[optB88-vdW] (11-20)-oriented Mg2Zn2S3Se surface in P3m1, t_film = 3.9 Å (remark: doubtful: it includes the strain energy of another functional's geometry): surface energy = 0.6 J/m²
[PET-OMat-S (machine-learned potential)] (110)-oriented CsRbPtCl6 surface in F-43m, t_film = 7.4 Å: surface energy = 0.1 J/m²
[GGA-PBE] (010)-oriented ordered W0.25Mo0.75 surface in Immm, t_film = 6.7 Å (remark: doubtful: it includes the strain energy of another functional's geometry): surface energy = 3.1 J/m²
[GGA-PBEsol] (100)-oriented t-ZrO2 surface, t_film = 7.2 Å (remark: doubtful: the cells may differ in a second way, such as a distortion that only some of them made, so their differences needn't come from the stated change): surface energy = 1.1 J/m² [measured: ZrO2 (tetragonal, P42/nmc): mean surface energy = 0.9 J/m² (powder, nanostructure, surface enthalpy, nanocrystalline, area from XRD crystallite size, oxide melt solution calorimetry)]
[SevenNet-0+D3(BJ) (machine-learned potential)] GaAlSb2 in P3m1, (11-20) surface, 4.3 Å film: surface energy = 0.5 J/m²
[GGA-PBEsol] (100)-oriented Zn3SSe2 surface in Cmc21, t_film = 17.6 Å: surface energy = 0.4 J/m²
[GGA-PBEsol] (11-20)-oriented SbTiO3 surface in R3m, t_film = 5.6 Å: surface energy = 0.2 J/m²
[GGA-PBEsol] (010)-oriented HfNbN2 surface in C2/m, t_film = 7.7 Å (remark: doubtful: it includes the strain energy of another functional's geometry): surface energy = 2.8 J/m²
[r²SCAN] (10-10)-oriented PdNiSi surface in P-62m, t_film = 21.3 Å (remark: doubtful: it includes the strain energy of another functional's geometry): surface energy = 1.9 J/m²
[r²SCAN] (010)-oriented ordered Ge0.5Si0.5O2 surface in Cmmm, t_film = 6.1 Å: surface energy = 1.0 J/m²
[SevenNet-l3i5 (machine-learned potential)] CoAs2 in P21/c, (010) surface, 11.6 Å film: surface energy = 1.0 J/m²
[SevenNet-0 (machine-learned potential)] PtPdSi2 in Pmc21, (010) surface, 6.1 Å film: surface energy = 1.3 J/m²
[GGA-PBEsol] (11-20)-oriented AgBiS2 surface in R-3m, t_film = 8.3 Å: surface energy = 0.2 J/m²
[PET-OMat-S (machine-learned potential)] PtNiSi2 in Pmc21, (010) surface, 11.7 Å film: surface energy = 1.8 J/m²
[SevenNet-l3i5 (machine-learned potential)] (110)-oriented chalcopyrite AgGaS2 surface in I-42d, t_film = 10.0 Å: surface energy = 0.4 J/m²
[PET-OMat-S (machine-learned potential)] (001)-oriented rock-salt HfN surface in Fm-3m, t_film = 13.6 Å: surface energy = 1.1 J/m²
[GGA-PBE] InAlO3 in R3c, (11-20) surface, 5.2 Å film: surface energy = 1.1 J/m²
[GGA-PBEsol] (100)-oriented SiO2 surface in P21, t_film = 13.1 Å: surface energy = 1.8 J/m² [measured: SiO2 (phase not stated): mean surface energy = 0.287 J/m²]
[r²SCAN] TiNiGe2 in Pmn21, (010) surface, 11.8 Å film: surface energy = 1.2 J/m²
[GGA-PBEsol] (100)-oriented Ag2SnTe3 surface in Imm2, t_film = 6.8 Å: surface energy = 0.3 J/m²
[GGA-PBEsol] (11-20)-oriented TaWN2 surface in P3m1, t_film = 4.5 Å (remark: doubtful: the reference from which the result counts may be unsound): surface energy = 1.6 J/m²
[RPBE] (11-20)-oriented hcp Pt surface, t_film = 8.3 Å (remark: doubtful: it includes the strain energy of another functional's geometry): surface energy = 1.8 J/m² [measured: Pt (Fm-3m): mean surface energy = 2.28 J/m² (at the melting point)]
[PET-OMat-S (machine-learned potential)] (10-10)-oriented VMoN2 surface in P-3m1, t_film = 9.7 Å: surface energy = 1.9 J/m²
[SevenNet-l3i5 (machine-learned potential)] (11-20)-oriented Nb2C surface in P-3m1, t_film = 4.7 Å: surface energy = 2.7 J/m²
[GGA-PBEsol] (010)-oriented YSc2N3 surface in Immm, t_film = 4.6 Å: surface energy = 1.1 J/m²
[MACE-MPA-0 (machine-learned potential)] (11-20)-oriented NiSi2 surface in P-3m1, t_film = 5.7 Å: surface energy = 1.2 J/m²
[MACE-MPA-0 (machine-learned potential)] (010)-oriented Ru2PtNi surface in Cm, t_film = 6.6 Å: surface energy = 2.4 J/m²
[vdW-DF-C09] (100)-oriented MnP-type NiSi surface in Pnma, t_film = 13.0 Å (remark: doubtful: it includes the strain energy of another functional's geometry): surface energy = 2.7 J/m²
[LDA] (11-20)-oriented SrCdSnH2 surface in P3m1, t_film = 11.9 Å (remark: doubtful: it includes the strain energy of another functional's geometry): surface energy = 0.7 J/m²
[r²SCAN] (100)-oriented AlGa2N3 surface in Imm2, t_film = 4.7 Å: surface energy = 2.3 J/m²
[AM05] (11-20)-oriented hexagonal CsMgCl3 surface, t_film = 11.2 Å (remark: doubtful: it includes the strain energy of another functional's geometry): surface energy = 0.2 J/m²
[AM05] (100)-oriented GaAl2P2N surface in Imm2, t_film = 3.6 Å (remark: doubtful: it includes the strain energy of another functional's geometry): surface energy = 0.8 J/m²